Simulation summary

RPBE//rev-vdW-DF2 predicts that cyclo[C(CC)CHCHC(CO)CHCH]* fragmentation to cyclo[C(CC)CHCHCCHCH]* + CO* on the (10$\bar{1}$1) surface of ruthenium has an energy barrier for the surface reaction from the adsorbed initial state of 0.58 eV.
r2SCAN+rVV10//rev-vdW-DF2 gives Mo(c-CCHCHCHCHCH)(C$_{6}$H$_{6}$)* → Mo(C$_{6}$H$_{6}$)* + c-CCHCHCHCHCH* on Mo(110) (remark: the same calculation in rev-vdW-DF2 missed its lab check; the barrier may be too low, as DFT didn't follow the whole path; the barrier may be far too high, as the path may not begin at the reactant's lowest pose) an energy barrier for the surface reaction from the adsorbed initial state of 1.12 eV.
RPBE//rev-vdW-DF2 gives SiBrCH₃* dissociation into SiCH₃* and Br* on the Si-terminated C49-TiSi₂(021) surface (a < c < b) (remark: the saddle is mainly another motion than the bond's breaking) an energy barrier for the surface reaction from the adsorbed initial state of 0.45 eV.
RPBE//rev-vdW-DF2 predicts that the reaction cyclo[C(CH2)CHCHCHCH]* → cyclo[C(CH)CHCHCHCH]* + H* on Rh(111) has an energy barrier for the surface reaction from the adsorbed initial state of 1.08 eV and an apparent activation barrier, referenced to the gas-phase reactant of -0.84 eV.
rev-vdW-DF2 gives NH$_{2}$NH(ads) → NHNH(ads) + H(ads) on the Cu(111) surface (remark: this method missed its lab check) an energy barrier for the surface reaction from the adsorbed initial state of 1.51 eV.
rev-vdW-DF2 predicts that the reaction Ti(NH3)Cl* → Ti(HCl)(NH2)* on N/Ti-terminated TiN(100) (remark: this method missed its lab check) has an energy barrier for the surface reaction from the adsorbed initial state of 1.85 eV.
RPBE//rev-vdW-DF2 gives bond cleavage in Ta(NH$_{2}$)Cl$_{2}$* yielding Ta(NH$_{2}$)Cl* + Cl* on ε-TaN(10$\bar{1}$1) terminated by N atoms an energy barrier for the surface reaction from the adsorbed initial state of 0.14 eV.
rev-vdW-DF2 predicts that SiH$_{2}$N(CH$_{3}$)$_{2}$(ads) → SiHN(CH$_{3}$)$_{2}$(ads) + H(ads) on Si-terminated tetragonal WSi$_{2}$(112) (remark: this method missed its lab check) has an energy barrier for the surface reaction from the adsorbed initial state of 0.53 eV.
optB88-vdW//rev-vdW-DF2 gives AlCl₃* → AlCl₂* + Cl* on the Al-terminated Al₃Ti(110) surface (remark: the same calculation in rev-vdW-DF2 missed its lab check) an energy barrier for the surface reaction from the adsorbed initial state of 0.26 eV and an apparent activation barrier, referenced to the gas-phase reactant of -1.79 eV.
RPBE//rev-vdW-DF2 predicts that the reaction Sc(acac)3* → Sc(acac)2* + acac* on Al/Sc-terminated Al3Sc(111) (acac: acetylacetonate) (remark: DFT didn't follow the whole path; the reactant is unbound in this method, so this means little) has an energy barrier for the surface reaction from the adsorbed initial state of 0.24 eV.
RPBE//rev-vdW-DF2 gives the decomposition of chemisorbed or physisorbed CH$_{3}$CH(CH$_{3}$)NCH$_{2}$ to surface-bound CH$_{3}$CH(CH$_{3}$)NCH and H on Al/Co-terminated CoAl(110) an energy barrier for the surface reaction from the adsorbed initial state of 0.05 eV and an apparent activation barrier, referenced to the gas-phase reactant of -0.76 eV.
rev-vdW-DF2 gives SiI$_{3}$CH$_{2}$CHCH$_{2}$* decomposition to CH$_{2}$CHCH$_{2}$* + SiI$_{3}$* on an Ni-terminated δ-Ni$_{2}$Si(100) slab with axes labelled so that b < a < c (remark: this method missed its lab check; only an estimate, as no saddle converged) an energy barrier for the surface reaction from the adsorbed initial state of 0.40 eV and an apparent activation barrier, referenced to the gas-phase reactant of -2.05 eV.
r2SCAN+rVV10//rev-vdW-DF2 predicts that the reaction Mo(N(CH3)2)3(NH2)* → Mo(N(CH3)2)2(NH2)* + N(CH3)2* on Mo/N-terminated β-Mo2N(001) (remark: the same calculation in rev-vdW-DF2 missed its lab check; the barrier may be too low, as DFT didn't follow the whole path) has an energy barrier for the surface reaction from the adsorbed initial state of 0.55 eV.
RPBE//rev-vdW-DF2 gives AlH(CH$_{3}$)Cl* -> AlH(CH$_{3}$)* + Cl* on γ-TiAl(110) with Al termination an energy barrier for the surface reaction from the adsorbed initial state of 0.24 eV and an apparent activation barrier, referenced to the gas-phase reactant of -0.95 eV.
optB88-vdW//rev-vdW-DF2 gives the reaction SiIN(C(CH3)(NCH(CH3)2))(CH(CH3)2)* → SiN(C(CH3)(NCH(CH3)2))(CH(CH3)2)* + I* on Co/Si-terminated CoSi(100) (remark: the same calculation in rev-vdW-DF2 missed its lab check; the top lies below the separated reactants or products) an energy barrier for the surface reaction from the adsorbed initial state of 0.11 eV.
RPBE//rev-vdW-DF2 predicts that CH$_{3}$CH$_{2}$CH$_{2}$_ads → CH$_{3}$CHCH$_{2}$_ads + H_ads on aluminum-terminated theta-phase CuAl$_{2}$(001) has an energy barrier for the surface reaction from the adsorbed initial state of 1.20 eV.
rev-vdW-DF2 predicts that the elementary step CH$_{3}$NCH* + * → CH$_{3}$N* + CH* on Al-terminated Al$_{3}$Ta(110) (remark: this method missed its lab check) has an energy barrier for the surface reaction from the adsorbed initial state of 0.98 eV.
r2SCAN+rVV10//rev-vdW-DF2 gives the reaction (Cp)* → cyclo[CCHCHCHCH]* + H* on Ni/Si-terminated NiSi(010) (axes b < a < c) (remark: the same calculation in rev-vdW-DF2 missed its lab check; a much lower path may exist) an energy barrier for the surface reaction from the adsorbed initial state of 1.74 eV.
optB88-vdW//rev-vdW-DF2 gives the surface step Ta(CO)(ads) → Ta(ads) + CO(ads) on TaSi$_{2}$(10$\bar{1}$2) with Si termination (remark: the same calculation in rev-vdW-DF2 missed its lab check; the surface itself rearranges) an energy barrier for the surface reaction from the adsorbed initial state of 1.27 eV.
r2SCAN+rVV10//rev-vdW-DF2 gives the reaction Zn(C2H5)(hfac)* → Zn(hfac)* + C2H5* on Ir(111) (hfac: hexafluoroacetylacetonate) (remark: the same calculation in rev-vdW-DF2 missed its lab check) an energy barrier for the surface reaction from the adsorbed initial state of 0.16 eV and an apparent activation barrier, referenced to the gas-phase reactant of -3.30 eV.
RPBE//rev-vdW-DF2 gives SiBr$_{3}$(ads) → SiBr$_{2}$(ads) + Br(ads) on Si-terminated tetragonal MoSi$_{2}$(112) (remark: the saddle has no imaginary mode on a rigid slab; the saddle is mainly another motion than the bond's breaking) an energy barrier for the surface reaction from the adsorbed initial state of 0.45 eV.